DFT results

PtPd5As (P4/mmm, No. 123) / DFT (PBEsol) / bulk resistivity at room temperature 11.5 μΩ·cm
BaAgCuZn (R3m, No. 160) / r2SCAN meta-GGA / bulk resistivity at room temperature 24.7 μΩ·cm
Sc2S (P-3m1, No. 164), constrained to the Sc2Se lattice / r2SCAN meta-GGA / bulk resistivity at room temperature 66.4 μΩ·cm
Ca4SbAs (P4/mmm, No. 123) / DFT (PBEsol) / bulk resistivity at room temperature 21.7 μΩ·cm